First-principles data

1. BiCu7O12 (Im-3, No. 204), neutral antisite bismuth on the copper sublattice (BiCu) (4-fold site), supercell size: 40 atoms, reference: pure elements: PET-OMat-S (machine-learned potential) formation energy -0.79 eV
2. HfLa2MgO6, (11-20) film, ~11 Å thick: HSE computed band-gap energy 5.18 eV
3. potassium trichloride (P-1, No. 2): HSEsol computed smallest direct gap 3.696 eV
4. H2CuSeO5 (P-1, No. 2), neutral hydrogen-site vacancy (VH) (site 2 of 2), supercell size: 36 atoms, reference: pure elements: r²SCAN formation energy 2.50 eV
5. Sr2SiS4 (Ama2), neutral S vacancy (3-fold site), 28-atom cell, from the pure elements: PET-MAD-S 1.6 (machine-learned potential) formation energy 3.31 eV
6. Ni8In2Bi (P4/mmm), Au substituting for Ni (site 2 of 3), 1 in 32: GGA-PBEsol substitution energy 0.13 eV
7. Ga5N3P2 (R3m, No. 160), neutral antisite phosphorus on the gallium sublattice (PGa) (site 3 of 5), simulation box of 30 atoms: mBEEF average DOS within approximately ±0.4 eV of the Fermi level 0.037 states/eV per atom
8. PbCoRuO6 (P312, No. 149), neutral oxygen-site vacancy (VO), simulation box of 27 atoms: r²SCAN mean outward displacement of first-shell atoms from the defect site 0.168 angstrom, maximum host-atom displacement 0.215 angstrom